Simulation summary

CuLaGe in P6₃/mmc, No. 194; r2SCAN meta-GGA; electric field gradient (EFG) V_zz at lanthanum nuclei -2.55 ×10²¹ V/m²; asymmetry parameter of the electric field gradient at La 0.00; La quadrupolar coupling constant C_Q (absolute value) 12.7 MHz; position of the highest-frequency peak in the lanthanum NQR spectrum 2.72 MHz; electric field gradient (EFG) V_zz at copper nuclei 9.01 ×10²¹ V/m²; asymmetry parameter of the electric field gradient at Cu 0.00
SrSbO₂F in P2₁/m, No. 11; r2SCAN meta-GGA; electron mass parallel to the b-axis 0.57 m₀; electron effective mass along a 0.63 m₀; electron effective mass perpendicular to the ab plane 38 m₀
TaCs₂SI₅ in I4mm, No. 107; r2SCAN+rVV10; Ta quadrupolar coupling constant C_Q (absolute value) 2099 MHz; position of the highest-frequency peak in the tantalum NQR spectrum 450 MHz; electric field gradient (EFG) V_zz at sulfur nuclei -7.42 ×10²¹ V/m²; asymmetry parameter of the electric field gradient at S 0.00; S quadrupolar coupling constant C_Q (absolute value) 12.4 MHz; position of the highest-frequency peak in the sulfur NQR spectrum 6.22 MHz
C₅H₈S₂ in P2₁/c, No. 14; HSE06 hybrid DFT; theoretical bandgap energy 4.8 eV